Formula	Space group	Case	Functional	Remark	Result
Ag2CdSiSe2Te2	Fmm2	As substituting for Te, 1 in 8	PET-OMAD-S (machine-learned potential)	-	substitution energy 0.59 eV
rhombohedral ordered In₀.₅Al₀.₅Sb (112̄0)	R3m	4.5 Å thick layer	GGA-PBEsol	-	ionization energy 5.00 eV
HfZrS₂Te₂	-	isolated sheet	HSEsol	-	calculated gap between filled and empty levels 0.000 eV
MnFe2PdNi2	-	(110) film, about 7 Å thick, with Co for the outermost Mn	GGA-PBEsol	-	mean distance to the nearest neighbour 2.418 Å; height between the outermost atoms 5.831 Å; distance from a replaced site to the nearest atom of the rest of the film 2.368 Å
monoclinic Cu₂Al₂STe₃	C2	As substitutional on Te (site 1 of 2), on 1 of 12 sublattice sites	r²SCAN	-	lattice constant a 12.86 Å; lattice constant b 5.830 Å; lattice constant c 5.824 Å; mean distance from the doped site to its 4 nearest neighbours 2.410 Å; change in volume per atom -1.441 %
rhombohedral Sn₃S₄Se₂	R3	isolated sheet, 3L	LDA	doubtful	electron affinity 5.37 eV
trigonal ordered HfSe₁.₄Te₀.₆	P3m1	Sn substitutional on Hf (site 5 of 5), on 1 of 15 sublattice sites	r2SCAN+D3(BJ)	doubtful: it includes the strain energy of another functional's geometry	substitution energy 3.54 eV
monoclinic In₂GaAlSe₆ (001)	C2/c	7.9 Å thick layer	r²SCAN	-	surface energy 0.42 J/m2